Crystal & Method & Remark & (+2/+1) defect level above the top of the valence band [eV] & (+2/+1) defect level below the bottom of the conduction band [eV] & (+2/+1) transition level referenced to vacuum [eV] & (-1/-2) defect level above the top of the valence band [eV] & (-1/-2) defect level below the bottom of the conduction band [eV] & (-1/-2) transition level referenced to vacuum [eV] \\
\hline
substitutional Ge on the S site in a freestanding puckered GeS monolayer & r2SCAN+rVV10 with spin–orbit coupling & an unsure charge correction; such values missed their lab check & -0.90 & 2.85 & -6.23 & 2.35 & -0.39 & -2.99 \\